First-principles data

| crystal | symmetry | system | theory | remark | result |
|---|---|---|---|---|---|
| zinc blende ZnSe | F4̄3m | gold dopant on a zinc site, total magnetic moment 1 μB for q = 0 and 0 μB for q = -1 | HSE | such barriers missed their lab check, and real ones can be far lower | classical electron capture barrier at charge 0 from the configuration coordinate diagram 2.40 eV; activation barrier for capture of a hole at charge -1, Marcus model 0.27 eV |
| amorphous oxide of Ga and Zn in the atomic ratio 2:1 | - | O atom (bonded to 3 Ga; 3.41 Å from the defect) at interstitial H (charge -1; as a hydroxyl; nearest metals Ga at 2.4 Å, Zn at 2.5 Å, Ga at 2.7 Å, Zn at 2.8 Å and Ga at 2.9 Å) | LAK on r2SCAN geometries | such values missed their lab check; a learned potential made the glass; metals trap two of the electrons; includes a lasting rearrangement of the glass | ¹⁷O quadrupole coupling constant (C_Q) 4.80 MHz |
| (101) surface of α-cristobalite SiO₂ with a single-silanol density of 4.9 nm⁻² | - | V atom (in C3H8O2V; bonded to 2 O and H, and to O of the surface) of the adsorbed product of the step O-VO(OiPr)2* → O-VHO(OiPr)* + Me2C=O (earlier: VO(OiPr)3 binds at O-H and loses OiPr as iPrOH), adsorbate coverage of 0.61 per nm² | r2SCAN on r2SCAN+rVV10 geometries | the product may have lower forms | Bader charge on V in the ground state 2.04 e |
| amorphous oxide of In and Zn in the atomic ratio 1:1 | - | O atom (bonded to 1 In and 3 Zn; 3.17 Å from the defect) at an O vacancy (charge 0; the missing O was bonded to 1 In and 3 Zn; nearest metals In at 1.9 Å, Zn at 2.0 Å, Zn at 2.3 Å, Zn at 2.4 Å and In at 2.9 Å) | r²SCAN | such values missed their lab check; a learned potential made the glass; it may ionize in a larger cell | ¹⁷O quadrupole coupling constant (C_Q) -1.66 MHz; EFG asymmetry parameter η 0.51 |
| the gas-phase oxidative addition Rh(hfac)(CO)2 + HI → RhH(hfac)I(CO)2 | - | hfac: hexafluoroacetylacetonate | PBE0-D3(BJ)//ωB97X-D3(BJ) | the same calculation in ωB97M-V missed its lab check on activation energies | enthalpy of activation at 298 K (singlet pathway, from separated reactants) 30.6 kJ mol⁻¹ |
| CdTe (F-43m) with Sb replacing 1.56% of the Te atoms (2.3×10²⁰ cm⁻³) | - | neutral impurity centers of point symmetry -43m, periodically repeated, lattice vectors from the r2SCAN+rVV10 pristine crystal | r²SCAN | not checked against measurements | average Sb nearest-neighbor distance 2.745 Å; Sb displacement from the substitutional site 0.00 Å; average first-nearest-neighbor (1NN) distance at the host site prior to substitution 2.822 Å |
| aqueous reduction reaction [TiF₆]²⁻ + e⁻ ⟶ [TiF₆]³⁻ | - | - | LC-ωPBE-D3(BJ)/SMD//B3LYP-D4 with no outer waters and a literature proton hydration energy | the same calculation in ωB97M-V/SMD missed its lab check; the method's mean absolute error on like measurements is 0.44 V | standard reduction potential vs. SHE -1.50 V |
| AlSb (F-43m) with Te on 1.56% of the Sb sites (2.7×10²⁰ cm⁻³) | - | periodic array of neutral dopants, at the undoped r2SCAN+rVV10 lattice, no spin-orbit coupling | LAK on r2SCAN geometries | the same calculation in HSE06 missed its lab check | calculated doping-induced band gap change between the host-like band edges -0.008 eV |
| nickel monosilicide (NiSi) | Pnma | MnP prototype, b < a < c setting, uniaxial deformation normal to the (010) plane, in-plane lattice fixed | RPBE | not well converged with the k-mesh, so an early peak may not be real; past the first instability in r2SCAN | true stress in tension at 15% strain 22.8 GPa; true stress in tension at 18% strain 25.2 GPa; true stress in tension at 21% strain 26.9 GPa; true stress in tension at 24% strain 28.3 GPa; true stress in tension at 27% strain 29.4 GPa; true stress in tension at 30% strain 30.2 GPa |
| elementary step Ni(CH₂CHCH₂)₂(ads) → Ni(CH₂CHCH₂)(CH₂CCH₂)(ads) + H(ads) on N(CH₃)₂-precovered (2.9 nm⁻²) δ-Ni₂Si(100) with Ni termination, indexed in the b < a < c setting | - | 1.05 nm² surface supercell | optB88-vdW//rev-vdW-DF2 | the same calculation in rev-vdW-DF2 missed its lab check on clean surfaces' barriers; the layer rearranges into a higher form than its reference, and a lower one may exist; it binds differently on the clean surface | transition-state destabilisation relative to the clean surface, both energies referenced to the gas (positive = less stable) 1.48 eV |
| the reaction TiF2* → TiF* + F* on Al-terminated Al3Ti(110) precovered with 10.7 C per nm² | - | 1.4 nm² cell | RPBE//rev-vdW-DF2 | the layer has a lower arrangement that the search missed; the saddle has no imaginary mode on a rigid slab; the surface itself rearranges; counts from the reactant's rearranged layer; the top may be too high, as its layer is in a higher form than the reactant's; may include a further rebuilding of the surface; the saddle is mainly another motion than the bond's breaking | transition-state destabilisation relative to the clean surface, both energies referenced to the gas (positive = less stable) -2.66 eV |
| purple gold (AuAl₂) | Fm3̄m | scandium dopant on an aluminum site | PBEsol on r2SCAN geometries | not checked against measurements | Sc impurity formation energy, referenced to bulk Sc and bulk Al -0.11 eV |
| cubic yttrium(III) oxide | Ia3̄ | aluminum dopant on an yttrium site complexed with a hafnium dopant on an yttrium site, charge state -1, Y site with 6 O neighbours at 2.25–2.33 Å and Y site with 6 O neighbours at 2.28 Å | r²SCAN | such values missed their lab check, which had only other elements | ΔEB(Y 3d) w.r.t. perfect bulk (initial-state approx., 1 atom, 3.0 Å from defect center) 0.05 eV; ΔEB(Y 3d) w.r.t. perfect bulk (initial-state approx., 1 atom, 3.3 Å from defect center) -0.36 eV; ΔEB(Y 3d) w.r.t. perfect bulk (initial-state approx., 1 atom, 3.8 Å from defect center) -0.08 eV; ΔEB(Y 3d) w.r.t. perfect bulk (initial-state approx., 1 atom, 4.0 Å from defect center) -0.57 eV; ΔEB(Y 3d) w.r.t. perfect bulk (initial-state approx., 1 atom, 4.5 Å from defect center) -0.15 eV; ΔEB(Y 3d) w.r.t. perfect bulk (initial-state approx., 1 atom, 4.9 Å from defect center) -0.42 eV |
| m-hafnium dioxide | - | barium dopant on a hafnium site complexed with a sulfur dopant on an oxygen site, O site (3 × Hf, 2.04–2.14 Å), q = 0 | r²SCAN | - | Bader partial charge q on one oxygen atom lying 3.1 Å from the defect center -1.32 e; average Bader charge of 2 O atoms 3.2 Å from the defect center -1.33 e; Bader partial charge q on one hafnium atom lying 3.2 Å from the defect center 2.62 e; Bader partial charge q on one oxygen atom lying 3.4 Å from the defect center -1.34 e; Bader partial charge q on one oxygen atom lying 3.5 Å from the defect center -1.34 e; Bader partial charge q on one oxygen atom lying 3.7 Å from the defect center -1.33 e |
| interfacial O vacancy in the GeO₂/Ge(001) model 2 | - | 1.5 Å into the Ge from interface 1, total charge 0, reaction: Ge-Ge + H2O → Ge-OH + H-Ge | r²SCAN | one path at one site in one model; the products have a lower arrangement; not checked against measurements | reverse barrier 0.64 eV; energy of the final state relative to the initial state 1.48 eV |
| In-Ga-Zn oxide (amorphous, 2:1:2 metal atomic ratio) | - | O atom (bonded to 1 In and 3 Zn; 2.53 Å from the defect) at interstitial H (charge -1; as a hydroxyl; nearest metals Zn at 2.4 Å, In at 2.5 Å, Zn at 2.7 Å, In at 2.9 Å and In at 3.0 Å) | HSE06 on r2SCAN geometries | such values missed their lab check; a learned potential made the glass; it may ionize in a larger cell; metals trap two of the electrons, and in HSE06 such forms are almost never as stable as charge +1 | ¹⁷O quadrupole coupling constant (C_Q) -3.35 MHz |
| amorphous oxide of In and Zn in the atomic ratio 5:1 | - | O atom (of a hydroxyl; neighbours In at 2.18 Å (which has 6 O), In at 2.29 Å (6 O), In at 2.56 Å (6 O); H at 0.975 Å; 0.97 Å from the defect) at interstitial H (charge +1; as a hydroxyl; nearest metals Zn at 2.5 Å, In at 2.6 Å, In at 2.7 Å, In at 2.9 Å and In at 3.1 Å), spectral broadening 1 eV, measured ZnO peak used as the energy calibration standard | r2SCAN with half a core hole | not checked against measurements; a learned potential made the glass | maximum cross-section σ_max of the 1st of 3 O K-edge absorption peaks 0.81 Mb; X-ray absorption cross-section σ at the 2nd of 3 O K-edge peaks 1.48 Mb; O K-edge absorption cross section at the 3rd of 3 peaks 0.58 Mb |
| Ag diffusion along the Σ3 (112)[1-10] symmetric tilt grain boundary in bcc Mo | - | - | r²SCAN | this method missed its lab check | ΔE_seg (reference: most stable solute site in bulk Mo, negative = segregation favored) -0.39 eV |
| 3C-SiC | F-43m | Fe on C's site, charge +3, 3 unpaired electrons, Fe relaxed off the site, like an interstitial beside a vacancy, no free-carrier scattering | r2SCAN + T-matrix and Boltzmann transport | this method missed its lab check on dopants that give free carriers; the defect's scattering is probably a little low; leaves out scattering by the defect's spin or reorientation; may not be converged in the phonon mesh; rough, as it's largely extrapolated to long waves | lattice thermal conductivity κL (300 K, 1e21 defects/cm³) 71.6 W/m·K |
| a shorted capacitor of polar (Pca21) ZrO2 (001) between Mo(110) electrodes | - | 8 cation planes thick, bcc Mo strained to fit the film, abrupt single-domain model, polarization counted from cubic fluorite, with 1 O removed for each outermost cation at its top interface, polarized away from the top interface | LDA on r2SCAN+rVV10 geometries | not checked against measurements | change in electron barrier height at the top interface relative to the stoichiometric interface -0.19 eV |
| uncharged 180° wall between polar domains in NbOI₂-structured monolayer NbOCl₂ | - | at +4% strain along the metal-oxygen chain axis with the other axis held, started between two pairs of chains, two walls per 4 cells | LDA | not checked against measurements; the wall may be at a saddle, and functionals differ widely | domain wall formation energy (< 0 when stripe domains are lower in energy) 0.80 meV/Å; width of the domain wall from the steepest gradient between rows 3.7 Å; maximum polar displacement between domain walls normalized to the single-domain value 1 |
| interstitial C near the interface of SiO2 on Si3N4 | - | 1.3 Å into the amorphous SiO2 from interface 2, bonded to 1 N + 1 O + 1 Si at charge +2, bonded to 1 O + 2 Si at charge -2 | r²SCAN | one site in one model; the defect moves or rebonds away from this site; its depth differs with its charge; the same calculation in HSE06 missed its lab check | effective U for charge state +1 -1.09 eV; effective U for charge state 0 3.07 eV |
| (224̄3)[11̄00] symmetric tilt GB in hcp Zr | - | - | r²SCAN | may depend on the cell's size | nearest-neighbor Zr-Zr distance (shortest) 2.88 Å |
| titanium monocarbide (TiC) | Fm3̄m | chromium dopant on a titanium site | RPBE on r2SCAN geometries | not checked against measurements | Cr impurity formation energy, referenced to bulk Cr and bulk Ti 2.10 eV |